DFT results

With PBEsol ΔSCF on r2SCAN+rVV10 geometries, we obtain for a surface Zn atom (bonded to 3 O, and to N of the adsorbate; 1.2 Å below the adsorbate-free surface's top heavy atom) beside the adsorbed product of the step O-Ga(NMe2)2* + H2O → O-Ga(NMe2)(OH)* + HNMe2 (earlier: Ga(NMe2)3 monomer binds at O-H and loses NMe2 as HNMe2) on hydroxylated (0001) surface of wurtzite ZnO with 5.6 bridging OH groups per nm² (adsorbed at a surface density of 0.92 × 10¹⁴ per cm²) (remark: its lab check passed, but had no case like this; the slab has an unscreened polarization field; the slab's own field lowers the top's lines by roughly 0.2 eV against the substrate's; the product may have lower forms) a zinc 2p3/2 core-electron binding energy shift (ΔCEBE) from the same level in the substrate of 0.18 eV.